We ran HSE06 on r²SCAN+rVV10 geometries on a (001) superlattice of anatase TiO2 and GeO2 (2 and 1 cation planes in turn, stress-free, space group C2/c) (remark: not checked against measurements) and found that its calculated bandgap energy is 3.82 eV.